DFT results

[vdW-DF2] PbRuTeO6 (P312), at 10 GPa (remark: without LO-TO splitting): highest Γ-point phonon frequency = 620 1/cm